First-principles data

zinc bichromate (ZnCr2O7) (space group C2/c); r2SCAN+U; energy of formation -1.6 eV per atom
NbCu2Si2 (space group I4/mmm); r2SCAN; energy of formation -0.2 eV per atom
Pd3Ga4 (space group R-3m); r2SCAN; energy of formation -0.5 eV per atom
BaPd(BO3)2 (space group R-3); r2SCAN+rVV10; energy of formation -2.2 eV per atom
lithium tellurate (Li2TeO4) (space group P2); r2SCAN; energy of formation -1.7 eV per atom
ScZr (space group P4/mmm); r2SCAN; energy of formation 0.1 eV per atom
Mg2AlTaO6 (space group R3); r2SCAN; energy of formation -3.1 eV per atom
K3HfBeP3 (space group Pmn2_1), NSP calculation; r2SCAN+rVV10; energy of formation -0.6 eV per atom
β-platinic oxide; r2SCAN; energy of formation -0.6 eV per atom [experiment: PtO2 (phase not stated): formation enthalpy = -134 kJ/mol (298 K)]
Y2PI2 (space group R-3m); rev-vdW-DF2; energy of formation -1.6 eV per atom
RbBa3(N3)Te3 (space group P2_1/c); r2SCAN; energy of formation -1.3 eV per atom
Cs2PtH6 (space group Fm-3m); r2SCAN; energy of formation -0.5 eV per atom